Simulation summary

* MoOBr2 adsorbed on Mo/N-terminated β-Mo2N(001): detailed balance with unit sticking on RPBE//rev-vdW-DF2 (remark: the same calculation in rev-vdW-DF2 missed its lab check on binding energies; some starts fell apart, so it may be short-lived) log10 of the desorption rate constant in s⁻¹ at 200 °C -13.2, log10 of the desorption rate constant in s⁻¹ at 300 °C -7.6, log10 of the desorption rate constant in s⁻¹ at 400 °C -3.7